- TiHf2N2 [#12]: HSE12+SOC average volume per atom 13 Å^3/atom
- Pb4Be2S3Se3 [C2/m]: HSE06 hybrid DFT average volume per atom 28 Å^3/atom
- V3Ta2HfC3 [#156]: optPBE-vdW average volume per atom 13 Å^3/atom
- SrCs2F4 [#139], -0.5% biaxial strain in the (001) plane: PBEsol+D3(BJ) average volume per atom 22 Å^3/atom